crystal; case; functional; remark; result
near-interface O vacancy in HfO2/Si(001); bottom Si(001)/a-HfO2 interface #2, 2.6 Å into the a-HfO2, site bonded to 3 Hf; hybrid DFT (HSE06); "one site in one model; a lower structure may be missing; this method missed its lab check"; U_eff (q = +1) 0.27 eV
substitutional N at the O site in a-InGaZnO with In:Ga:Zn = 3:1:1; mean across sites; HISS; "a learned potential made the glass; not checked against measurements, and a related check on crystals missed; a single hole may be bound too weakly"; effective correlation energy U 0.19 eV
interstitial C near the interface of SiO2 on 4H-SiC(1-100); 5.7 Å into the amorphous SiO2 from interface 1, bonded to 1 O + 1 Si at charge +2, bonded to 1 O + 2 Si at charge -2; TASK; "one site in one model; includes a wider rearrangement of the stack; the same calculation in HSE06 missed its lab check"; "U_eff (q = +1) 0.21 eV; U_eff (q = 0) 2.57 eV"
near-interface oxygen vacancy in a-Al2O3/a-InGaZnO4; mixed Al/Ga/In coordination (1/1/1), 0.7 Å inside a-InGaZnO4 from interface 2; hybrid DFT (HSE06); "one site in one model; not converged with the cell's size; a lower structure may be missing; this method missed its lab check"; U_eff (q = +1) -2.34 eV
interstitial oxygen in amorphous indium gallium zinc oxide (In:Ga:Zn = 4:2:3); site hosting a peroxide anion at net defect charge 0, cation–O distances 1.92 Å (Ga) and 2.08 Å (Zn) for one atom, 1.94 and 1.99 Å (both Zn) for the other; HSE06 (relaxed in HSE06); "a learned potential made the glass; not checked against measurements, and a related check on crystals missed; one site in one model"; effective correlation energy U -0.82 eV
+2 charge state of a peroxide created by self-trapping of holes in a-Ga-Zn-O (Ga-to-Zn ratio of 1 to 2); on atoms at most a few Å from an O site at the VB maximum, starting Zn–O bond distances 1.81/1.89/1.89 Å; HSE06 (relaxed in HSE06); "a learned potential made the glass; not checked against measurements, and a related check on crystals missed; one site in one model; includes a lasting rearrangement of the glass; a lower form of another sort isn't counted"; effective correlation energy U -0.95 eV
self-trapped holes (a peroxide at charge +2) in amorphous In-Ga-Zn oxide (In:Ga:Zn = 2:3:1); on atoms within a few Å of an O site at the top of the valence band, originally bonded to Ga at 1.86 Å, Zn at 1.88 Å, In at 2.06 Å; DD-PBE0; "a learned potential made the glass; not checked against measurements, and a related check on crystals missed; a single hole may be bound too weakly; one site in one model; includes a lasting rearrangement of the glass; a lower form of another sort isn't counted"; effective correlation energy U -0.47 eV
substitutional nitrogen impurity (N_O) in amorphous Ga2O3; 3-fold O site, pre-defect bonds to Ga of 1.90/1.90/1.98 Å; DD-PBE0; "a learned potential made the glass; not checked against measurements, and a related check on crystals missed; a single hole may be bound too weakly; one site in one model"; effective correlation energy U 0.75 eV
N vacancy near the interface of Si3N4 on polar GaN surfaces; 3.3 Å into GaN from interface 2, N-polarity (000-1) face of GaN touching Si3N4, 4 bonds to Ga; hybrid DFT (HSE06); "one site in one model; this method missed its lab check"; "U_eff (q = +2) -0.05 eV; U_eff (q = +1) 2.28 eV; U_eff (q = 0) 0.07 eV"
nitrogen vacancy (V_N) in the vicinity of the Al2O3/GaN(0001) interface; 6.1 Å into GaN from interface 2, N-polarity (000-1) face of GaN touching Al2O3, 4 bonds to Ga; DFT (r2SCAN); "one site in one model; the same calculation in HSE06 missed its lab check"; "U_eff (q = +1) 2.41 eV; U_eff (q = 0) 0.17 eV"
interstitial oxygen in amorphous indium gallium zinc oxide (In:Ga:Zn = 1:3:6); at a site where it rests at charge 0 as a peroxide ion, with O bonded to Ga at 1.92 Å, Zn at 2.13 Å, Zn at 2.19 Å, and O bonded to Zn at 2.08 Å, Ga at 2.08 Å; DD-PBE0; "a learned potential made the glass; not checked against measurements, and a related check on crystals missed; a single hole may be bound too weakly; one site in one model; includes a lasting rearrangement of the glass; a lower form of another sort isn't counted"; effective correlation energy U -0.99 eV
N vacancy near the interface of pseudomorphic Al0.5Ga0.5N on GaN(0001); 1.0 Å from interface 1 into the Al0.5Ga0.5N facing the Ga-polar (0001) face of GaN, bonded to 1 Al plus 3 Ga; TASK; "one site in one model; the same calculation in HSE06 missed its lab check"; "U_eff (q = +2) -0.17 eV; U_eff (q = +1) 2.91 eV; U_eff (q = 0) 0.15 eV"
O_i defect in amorphous In-Zn oxide, cation ratio In:Zn = 2:1; at a site where it rests at charge 0 as a peroxide ion, with O bonded to Zn at 2.02 Å, In at 2.31 Å, and O bonded to In at 2.12 Å, Zn at 2.15 Å, Zn at 2.16 Å; DD-PBE0; "a learned potential made the glass; not checked against measurements, and a related check on crystals missed; a single hole may be bound too weakly; one site in one model; a lower form of another sort isn't counted"; effective correlation energy U -1.07 eV
substitutional N at the O site in a-InGaZnO with In:Ga:Zn = 2:1:2; O site with d(O–Ga) = 1.80 Å, d(O–Zn) = 1.96 Å, d(O–In) = 2.10 Å in the defect-free cell; hybrid DFT (HSE06); "a learned potential made the glass; not checked against measurements, and a related check on crystals missed; a single hole may be bound too weakly; one site in one model"; effective correlation energy U 0.68 eV
substitutional N at the O site in a-InGaZnO with In:Ga:Zn = 1:1:4; O site with d(O–Ga) = 1.83 Å, d(O–Zn) = 1.98 Å, d(O–In) = 2.05 Å in the defect-free cell; DD-PBE0; "a learned potential made the glass; not checked against measurements, and a related check on crystals missed; a single hole may be bound too weakly; one site in one model"; effective correlation energy U 0.20 eV
substitutional N at the O site in amorphous InGaZnO4 quenched at 270 K/ps; original O-site coordination: 1 Ga + 3 Zn at 1.89, 2.04, 2.04 and 2.10 Å, respectively; HSE06 (relaxed in HSE06); "a learned potential made the glass; not checked against measurements, and a related check on crystals missed; one site in one model; may include the glass's own relaxation"; effective correlation energy U -0.44 eV